Calculated properties

With PBEsol+DMFT, we obtain for RuCo<sub>2</sub>Ni<sub>2</sub>(1 0 0) (space group C2/m, no. 12) (t<sub>film</sub> = 7.2 Å) a largest long-lived d-shell local moment in the paramagnetic state of 0.873 Bohr magnetons, a maximum instantaneous local moment of a d shell of 1.650 Bohr magnetons and an effective mass enhancement of 2.114. Calculations on Fe3Co (space group P4/nmm) with PBEsol+DMFT yield a largest long-lived d-shell local moment in the paramagnetic state of 2.162 Bohr magnetons and a maximum instantaneous local moment of a d shell of 2.538 Bohr magnetons. With PBEsol+DMFT, we obtain for Cr7Ge (space group Im-3m) (far pair) a largest long-lived d-shell local moment in the paramagnetic state of 0.516 Bohr magnetons and a maximum instantaneous local moment of a d shell of 2.028 Bohr magnetons. Calculations on a neutral vacancy on the S sublattice (site 2 of 2) in Zr<sub>2</sub>TiMnS<sub>6</sub> (space group R3, no. 146) (30 atoms/cell) with PBEsol+DMFT yield a largest long-lived d-shell local moment in the paramagnetic state of 3.965 Bohr magnetons and a maximum instantaneous local moment of a d shell of 4.067 Bohr magnetons. Calculations on dicobalt carbide(1 1 0) (space group Pnnm, no. 58) (t<sub>film</sub> = 6.1 Å) with PBEsol+DMFT yield a largest long-lived d-shell local moment in the paramagnetic state of 0.853 Bohr magnetons, a maximum instantaneous local moment of a d shell of 1.553 Bohr magnetons and an effective mass enhancement of 2.013. Calculations on Pd<sub>2</sub>Mn<sub>3</sub>Ni<sub>2</sub> (space group Fmm2, no. 42) with PBEsol+DMFT yield a largest long-lived d-shell local moment in the paramagnetic state of 3.566 Bohr magnetons and a maximum instantaneous local moment of a d shell of 3.717 Bohr magnetons. Calculations on the (10-10) surface of MnNi5 (space group P-62m) (7.4 Å film) with PBEsol+DMFT yield a largest long-lived d-shell local moment in the paramagnetic state of 3.598 Bohr magnetons and a maximum instantaneous local moment of a d shell of 3.739 Bohr magnetons. With PBEsol+DMFT, we obtain for Mn<sub>2</sub>FeCo<sub>5</sub>B<sub>4</sub> (space group Cm, no. 8) a largest long-lived d-shell local moment in the paramagnetic state of 1.517 Bohr magnetons and a maximum instantaneous local moment of a d shell of 2.391 Bohr magnetons. With PBEsol+DMFT, we obtain for ordered Zr<sub>0.5</sub>Ti<sub>0.5</sub>Fe(1 1 0) (space group P4/mmm, no. 123) (t<sub>film</sub> = 6.4 Å) a largest long-lived d-shell local moment in the paramagnetic state of 0.787 Bohr magnetons, a maximum instantaneous local moment of a d shell of 1.939 Bohr magnetons and an effective mass enhancement of 1.741. With PBEsol+DMFT, we obtain for O incorporated on the F sublattice in Cs<sub>2</sub>CaMnF<sub>6</sub> (space group Fm-3m, no. 225) (1 out of 18) a largest long-lived d-shell local moment in the paramagnetic state of 4.923 Bohr magnetons and a maximum instantaneous local moment of a d shell of 4.930 Bohr magnetons. With PBEsol+DMFT, we obtain for HfCoNiGa (space group F-43m) a largest long-lived d-shell local moment in the paramagnetic state of 0.496 Bohr magnetons and a maximum instantaneous local moment of a d shell of 1.462 Bohr magnetons. Calculations on As incorporated on the Ge sublattice in Zr<sub>4</sub>NiGe (space group I422, no. 97) (1 out of 4) with PBEsol+DMFT yield a largest long-lived d-shell local moment in the paramagnetic state of 0.076 Bohr magnetons and a maximum instantaneous local moment of a d shell of 1.050 Bohr magnetons. With PBEsol+DMFT, we obtain for TaCo<sub>2</sub>Al<sub>5</sub>(1 0 0) (space group I4/mmm, no. 139) (t<sub>film</sub> = 7.8 Å) a largest long-lived d-shell local moment in the paramagnetic state of 0.373 Bohr magnetons, a maximum instantaneous local moment of a d shell of 1.385 Bohr magnetons and an effective mass enhancement of 1.286. With PBEsol+DMFT, we obtain for F incorporated on the O sublattice in anti-CdI2-type dititanium oxide (1 out of 9) a largest long-lived d-shell local moment in the paramagnetic state of 0.083 Bohr magnetons and a maximum instantaneous local moment of a d shell of 1.595 Bohr magnetons. Calculations on Mn3Ir2Pt10Ga (space group P4mm) (middle pair) with PBEsol+DMFT yield a largest long-lived d-shell local moment in the paramagnetic state of 3.940 Bohr magnetons and a maximum instantaneous local moment of a d shell of 4.049 Bohr magnetons. Calculations on Ti<sub>4</sub>Ir<sub>2</sub>Co (space group R-3m, no. 166) with PBEsol+DMFT yield a largest long-lived d-shell local moment in the paramagnetic state of 0.489 Bohr magnetons and a maximum instantaneous local moment of a d shell of 1.609 Bohr magnetons. Calculations on Pd incorporated on the Pt sublattice in IrPtCuAl (space group F-43m, no. 216) (1 out of 8) with PBEsol+DMFT yield a largest long-lived d-shell local moment in the paramagnetic state of 0.005 Bohr magnetons and a maximum instantaneous local moment of a d shell of 0.700 Bohr magnetons. Calculations on Fe incorporated on the Pd sublattice in Pd<sub>2</sub>In<sub>3</sub> (space group P-3m1, no. 164) (1 out of 12) with PBEsol+DMFT yield a largest long-lived d-shell local moment in the paramagnetic state of 2.313 Bohr magnetons and a maximum instantaneous local moment of a d shell of 2.608 Bohr magnetons. With PBEsol+DMFT, we obtain for NbSn<sub>2</sub>S<sub>6</sub> (space group C2/m, no. 12) a largest long-lived d-shell local moment in the paramagnetic state of 0.199 Bohr magnetons and a maximum instantaneous local moment of a d shell of 1.659 Bohr magnetons. With PBEsol+DMFT, we obtain for trivanadium tetrasulfide (space group P6<sub>3</sub>/m, no. 176) a largest long-lived d-shell local moment in the paramagnetic state of 0.444 Bohr magnetons and a maximum instantaneous local moment of a d shell of 1.889 Bohr magnetons. With PBEsol+DMFT, we obtain for Pb incorporated on the Ni sublattice in wolframite-type nickel tungstate (1 out of 4) (remark: not the ground state) a largest long-lived d-shell local moment in the paramagnetic state of 1.883 Bohr magnetons and a maximum instantaneous local moment of a d shell of 1.918 Bohr magnetons. With PBEsol+DMFT, we obtain for ZrIrCoZn (space group F-43m) a largest long-lived d-shell local moment in the paramagnetic state of 0.189 Bohr magnetons and a maximum instantaneous local moment of a d shell of 1.437 Bohr magnetons. Calculations on a neutral Rh self-interstitial in CsRhSe<sub>2</sub> (space group P-3m1, no. 164) (36 atoms/cell) with PBEsol+DMFT yield a largest long-lived d-shell local moment in the paramagnetic state of 0.329 Bohr magnetons and a maximum instantaneous local moment of a d shell of 1.193 Bohr magnetons. With PBEsol+DMFT, we obtain for chromium diarsenide (space group Pnn2, no. 34) a largest long-lived d-shell local moment in the paramagnetic state of 2.386 Bohr magnetons and a maximum instantaneous local moment of a d shell of 2.817 Bohr magnetons.